compound  space group  case  method  remark  defect formation energy with E_F halfway between the VBM and CBM [eV]
dithorium oxide phosphate (Th2O(PO4)2)  Cmce  C substituting for O (C(O)), 16g position, fractional coordinates 0.17, 0.18, 0.42, growth environment where the defect forms most readily  r2SCAN with HSE06 band edges  further charges may be stable  4.66
Na2PdO2  Immm  interstitial Pd (Pd(i)), optimal growth conditions for forming the defect  r2SCAN with HSE06 band edges  further charges may be stable  3.24